Calculated properties

r2SCAN meta-GGA run on monoclinic Na₂FeIO₆ in P2₁/c finished: energy above the convex hull = 12 meV per atom, energy of cohesion = 3.73 eV/atom, density = 4.94 g/cm^3, formation energy with SOC = -1.207 eV/atom